At the r2SCAN+SOC level, the (10-10) surface of ZrS (space group P63/mmc) (5.8 Å film) shows a work function of 3.40 eV.
At the PBEsol level, Lu$_{3}$ScOs$_{8}$ (space group P3m1) shows a formation energy per atom of -0.35 eV per atom.